Simulation summary

N_O + H near the interface of amorphous HfO$_2$ on amorphous InGaZn$_4$O$_7$, 6.7 Å into the amorphous InGaZn4O7 from interface 1 / HSE06 (remark: one site in one model; the glass itself may hold the carrier; the passivant doesn't stay bonded at the defect; includes a wider rearrangement of the stack; an unsure charge correction; its depth differs with its charge; this method missed its lab check) / trap energy E$_T$ − E$_V$ for the +6/0 transition, with respect to the a-InGaZn$_4$O$_7$ valence band 1.83 eV